DFT results

Within r²SCAN, Sr2CoGa6 (C2/m) is found to have a C44 of 37.6 GPa, a C55 of 29.1 GPa, a C66 of 25.8 GPa, a C15 of -7.1 GPa, a C25 of 14.7 GPa and a C35 of -19.4 GPa.
Within r²SCAN, Ag2 Ca1 In3 (Immm, no. 71) is found to have an unscreened plasma energy of the conduction electrons of 4.98 eV, a minimum unscreened ħω_p over polarizations of 4.17 eV, a lowest plasmon energy of 11.04 eV, a plasmonic FOM (−Re ε/Im ε) at 633 nm of 1.0, a solar absorptance α_s (opaque) of 26 % and a daylight transmittance of a 10 nm film of 23 %.
F8 Rh1 Zn2 (C2/m, no. 12) was studied in r²SCAN, where its Rh–F nearest-neighbor distance equals 1.91 Å and its Zn–F nearest-neighbor distance equals 1.92 Å.
Na3 Pu3 Se8 Sn1 (R-3m, no. 166) was studied in r2SCAN+rVV10, where its worst-axis resistivity scaling figure of merit ρ_0 × λ equals 721 ×10⁻¹⁶ Ω m² and its spin polarisation of the current equals -35 %.
Within r²SCAN, Ga1 V7 (I4/mmm, no. 139) is found to have an absorption cross section per unit volume of a small sphere in water from 400 to 700 nm of 11 μm²/μm³ and an absorption cross section per unit volume of a small sphere in water from 700 to 1350 nm of 3.7 μm²/μm³.
C6H14Cl4N2Pd (P-1, no. 2) was studied in HSE, where its calculated electronic band gap equals 3.2 eV.
Within r²SCAN, LaAuIn (P-62m) is found to have a n(In 5s) per atom summed over filled states of 1.2, a normalized first moment of the occupied In 5s projected density of states about E_F of -5.60 eV, a n(In 5p) per atom summed over filled states of 2.2 and a normalized first moment of the occupied In 5p projected density of states about E_F of -2.37 eV.
Within r2SCAN+rVV10, C13H15Cl2NO2 (P-1, no. 2) is found to have a C45 of 1.2 GPa, a C46 of 0.2 GPa and a C56 of 2.7 GPa.
Within r2SCAN+rVV10, Tl2YBiS4 (P2/m) is found to have a density-of-states mass of conduction electrons of 0.30 mₑ, a conduction-band effective DOS at room temperature of 4.1e+18 per cm³, a spacing of the two lowest CBs of 0.40 eV, a m_h* of 0.47 mₑ, an effective hole mass for density of states calculations of 0.48 mₑ and a valence band effective density of states N_v at room temperature of 8.4e+18 per cm³.
Si4 Y5 (P2_1/c, no. 14) was studied in r²SCAN, where its V/N equals 24 Å^3/atom.
Within r2SCAN+rVV10, Ca3 Pb1 Te4 (Cmmm, no. 65) is found to have an E_hull of 16 meV per atom, a cohesive energy of 4.02 eV/atom, a D_calc of 5.32 g cm⁻³ and a ΔE_f with SOC of -1.518 eV/atom.
I3 In1 Rb2 (C2/m, no. 12) was studied in r2SCAN+rVV10, where its calculated direct gap E_g^dir equals 3.19 eV and its calculated band gap with SOC equals 3.11 eV.